DFT results

With DFT (r2SCAN), we obtain for the (010) surface of Ba2Nb2O7 (Cmcm) an E_vac − E_VBM of 7.16 eV.
With DFT (r2SCAN), we obtain for the (103) facet of Ba2MgO3 (Fddd) an E_vac − E_VBM of 2.88 eV.